{"compound": "SnAu2Ba2As", "space_group": "P-6m2, #187", "method": "TPSS", "DOS near EF (about ±0.2 eV) [states/eV per atom]": 0.508}
{"compound": "PtSc", "space_group": "Cmcm, #63", "method": "rev-vdW-DF2", "DOS near EF (about ±0.2 eV) [states/eV per atom]": 0.757, "Fermi-surface average of vF [10⁵ m/s]": 3.892}